First-principles data

CN7Ti5 (space group Pmmm), compare: mixture
functional: BEEF-vdW
formation energy in BEEF-vdW: -1.183 eV per atom
spread of the formation energy over BEEF-vdW's ensemble: 0.187 eV per atom
spread of the energy above the mixture of its competing phases: 46 meV per atom
share of the ensemble in which it lies below the mixture of its competing phases: 2 %

GeI2La2 (space group R-3m), compare: elements
functional: BEEF-vdW
formation energy in BEEF-vdW: -1.304 eV per atom
spread of the formation energy over BEEF-vdW's ensemble: 0.103 eV per atom